Calculated properties

compound; space group; method; result
PdZn3; I4/mmm, No. 139; optB86b-vdW; calculated band gap 0.00 eV
Mg4AsPN6; Cm, No. 8; DFT (PBEsol); "v_L (polycrystal) 8.402 km/s; transverse sound velocity v_t of the polycrystalline aggregate 4.682 km/s; Debye temperature (elastic) 689.1 K"
In3Ga2Al2As7; I-4m2, No. 119; HISS; m_e* 0.09 m_0
CePdSb; P63/mmc, No. 194; DFT-LDA; average volume per atom 22.7 Å³ per atom